Computed values

1. Rh(acac)(CO)2(ads) → Rh(CO)2(ads) + acac(ads) on Rh(211) at a precoverage of 5.6 Al nm⁻², 1.78 nm² cell, acac: acetylacetonate: rev-vdW-DF2 (remark: this method missed its lab check on clean surfaces' barriers; it may split as it lands; the barrier may be too high, as the path starts above the reactants' lowest state; further bonds break past the saddle) activation barrier from the adsorbed reactant 1.75 eV
2. the reaction Al(CH3CH(CH2)CH3)Cl* → AlCl* + CH3CH(CH2)CH3* on Al-terminated NiAl(100): r2SCAN+rVV10//rev-vdW-DF2 (remark: the same calculation in rev-vdW-DF2 missed its lab check; the saddle has no imaginary mode on a rigid slab; the barrier may be too low, as DFT didn't follow the whole path) activation barrier from the adsorbed reactant 0.28 eV
3. the reaction cyclo[C(O)CCCHCHCH]* → CCCHCHCHCO* on Ir(100): RPBE//rev-vdW-DF2 activation barrier from the adsorbed reactant 0.70 eV
4. CH2C(CH2)N* fragmentation step giving CH2CN* + CH2* on a HfN(100) slab with an Hf/N mixed termination: rev-vdW-DF2 (remark: this method missed its lab check) activation barrier from the adsorbed reactant 1.44 eV